First-principles data

Formula & Symmetry & Method & Result \\
\hline
Ti2CoNiIr2Ga2 & P-4m2 & r2SCAN & number of 5d electrons per iridium atom in filled states 8.0; band center ε_5d − E$_F$ of occupied Ir states -3.60 eV; number of 4s electrons per gallium atom in filled states 1.2; band center ε_4s − E$_F$ of occupied Ga states -8.03 eV; number of 4p electrons per gallium atom in filled states 2.6; band center ε_4p − E$_F$ of occupied Ga states -4.21 eV \\
TiZr$_4$ScSi$_4$ & P4/m, tetragonal & r2SCAN & number of 3p electrons per silicon atom in filled states 3.0; band center ε_3p − E$_F$ of occupied Si states -3.01 eV \\
CmNbO$_4$ & P2/c, monoclinic & r2SCAN & number of 2p electrons per oxygen atom in filled states 4.8; occupied O 2p band centre relative to the VBM -2.94 eV \\
Cu$_2$LaCaGe$_4$ & Amm2, orthorhombic & r2SCAN & number of 4s electrons per germanium atom in filled states 1.5; band center ε_4s − E$_F$ of occupied Ge states -8.65 eV; number of 4p electrons per germanium atom in filled states 3.1; band center ε_4p − E$_F$ of occupied Ge states -3.05 eV \\
Al$_3$CoMn$_2$ & P4/mmm, tetragonal & r2SCAN & number of 3d electrons per manganese atom in filled states 5.8; band center ε_3d − E$_F$ of occupied Mn states -2.34 eV; number of 3d electrons per cobalt atom in filled states 8.1; band center ε_3d − E$_F$ of occupied Co states -1.90 eV; number of 3p electrons per aluminum atom in filled states 2.4; band center ε_3p − E$_F$ of occupied Al states -3.94 eV \\
In$_4$MnZnSe$_8$ & P$\bar{4}$, tetragonal & r²SCAN+rVV10 & number of 5p electrons per indium atom in filled states 1.6; number of 4p electrons per selenium atom in filled states 4.6; occupied Se 4p band centre relative to the VBM -2.27 eV \\
Y$_4$Si$_7$ & Pmm2, orthorhombic & r2SCAN & number of 4d electrons per yttrium atom in filled states 2.3; band center ε_4d − E$_F$ of occupied Y states -2.85 eV; number of 3p electrons per silicon atom in filled states 2.9; band center ε_3p − E$_F$ of occupied Si states -4.10 eV \\
Ba8PN3I4 & R-3m & r²SCAN+rVV10 & number of 5p electrons per barium atom in filled states 6.0; occupied Ba 5p band centre relative to the VBM -12.81 eV; number of 3p electrons per phosphorus atom in filled states 4.8; occupied P 3p band centre relative to the VBM -0.80 eV; number of 2p electrons per nitrogen atom in filled states 4.8; occupied N 2p band centre relative to the VBM -0.42 eV \\
AuRb$_4$HCl$_2$ & P2/m, monoclinic & r²SCAN+rVV10 & number of 3p electrons per chlorine atom in filled states 5.8; occupied Cl 3p band centre relative to the VBM -2.55 eV \\
AgCoRb$_2$H$_6$ & P$\bar{3}$m1, trigonal & r2SCAN & number of 1s electrons per hydrogen atom in filled states 1.3; occupied H 1s band centre relative to the VBM -3.09 eV \\
AmFeO$_3$ & Pnma, orthorhombic & r²SCAN+U & number of 2p electrons per oxygen atom in filled states 5.0; occupied O 2p band centre relative to the VBM -4.08 eV \\
Ga$_3$Zn$_4$NiCa$_2$ & P$\bar{4}$m2, tetragonal & r2SCAN & number of 3d electrons per nickel atom in filled states 9.0; band center ε_3d − E$_F$ of occupied Ni states -1.42 eV; number of 3d electrons per zinc atom in filled states 9.9; band center ε_3d − E$_F$ of occupied Zn states -7.52 eV; number of 4s electrons per gallium atom in filled states 1.6; band center ε_4s − E$_F$ of occupied Ga states -6.56 eV \\